{"formula": "Mo3Ti2", "case": "film, in (100) orientation,, approximately 13 Å thick, {211} in cubic notation", "xc": "RPBE", "work function φ [eV]": 3.3}
{"formula": "La2Sb", "sg": "No. 139", "case": "(100) facet, t_film = 6.9 Å", "xc": "PBE", "work function φ [eV]": 2.1}